First-principles data

[r²SCAN] CrNaSe2 (space group R3m): a = 3.745 Å, unit-cell parameter c = 20.73 Å, density = 4.608 g/cm3, mean nearest-neighbour (NN) spacing = 2.669 Å, shortest nearest-neighbor distance = 2.563 Å
[HSE06] Fe2MnF8 (space group I-42m) (remark: not the ground state): a = 4.697 Å, unit-cell parameter c = 11.63 Å, density = 4.124 g/cm3, mean nearest-neighbour (NN) spacing = 1.928 Å, shortest nearest-neighbor distance = 1.877 Å
[r²SCAN] A15 V3Sb (space group Pm-3n), Si_{Sb}, 1/8 substitution: a = 4.880 Å, average distance from the impurity site to the 12 nearest atoms = 2.637 Å, change in average atomic volume = -1.514 %
[GGA-PBEsol] FeSi2 (space group Cmce), Ir_{Fe} (site 1 of 2), 1/8 substitution: a = 9.878 Å, cell length b = 7.766 Å, unit-cell parameter c = 7.822 Å, average distance from the impurity site to the 8 nearest atoms = 2.439 Å, change in average atomic volume = 2.728 %
[r²SCAN] Ga2CoIr2CrTi2 (space group P-4m2): a = 4.273 Å, unit-cell parameter c = 6.085 Å
[r²SCAN] Pt7Cu (space group Fm-3m), Sn substituting for Pt (next to 2 Cu and 10 Pt), 1 in 28: a = 7.829 Å, average distance from the impurity site to the 12 nearest atoms = 2.779 Å, change in average atomic volume = 0.892 %
[GGA-PBEsol] GdOCl (space group P4/nmm), Br substituting for Cl, 1 in 8: a = 3.900 Å, unit-cell parameter c = 6.743 Å, average distance from the impurity site to the 18 nearest atoms = 3.376 Å, change in average atomic volume = 1.461 %
[r²SCAN] Al2Cu2NiRhHf2 (space group P-4m2): a = 4.356 Å, unit-cell parameter c = 6.183 Å
[r²SCAN] Na2Te2O7 (space group Imma), Mg substituting for Na (site 1 of 2), 1 in 8: a = 7.274 Å, cell length b = 10.23 Å, unit-cell parameter c = 7.349 Å, average distance from the impurity site to the 8 nearest atoms = 2.407 Å, change in average atomic volume = -0.131 %
[r²SCAN] FeBaS2O8 (space group P-3): a = 5.059 Å, unit-cell parameter c = 7.434 Å
[GGA-PBEsol] L12 Ni3Ge (space group Pm-3m): a = 3.526 Å, density = 9.423 g/cm3, mean nearest-neighbour (NN) spacing = 2.493 Å, average distance from Ge to its 12 nearest neighbors = 2.493 Å; vs measured: a = 3.567 Å (Cu3Au type)
[r²SCAN] AgC2N3 (space group Pnma), Bi_{Ag}, 25% Bi doping (remark: doubtful): a = 15.86 Å, cell length b = 3.347 Å, unit-cell parameter c = 7.223 Å